Formula	Space group	Theory	Remark	E_form [eV atom⁻¹]
lithium hexafluorostannate	P-31m	r2SCAN meta-GGA	-	-3.01
Ti₄RuPd	P4/mmm	r2SCAN meta-GGA	-	-0.52
MgAl2Si2	P-3m1	vdW-DF-cx	doubtful: it includes the strain energy of another functional's geometry	-0.02
BaAl₂Sn₂	I4/mmm	rev-vdW-DF2	-	-0.29
Ga4Se2TeS3	P1	DFT (PBEsol)	-	-0.55
Zn2SeTe	P3m1	PBEsol+D3	-	-0.47
Sr₂GaNbO₆	I4/m	DFT (PBEsol)	-	-2.80
MgLa2HfO6	C2/m	rVV10	doubtful: it includes the strain energy of another functional's geometry	-3.59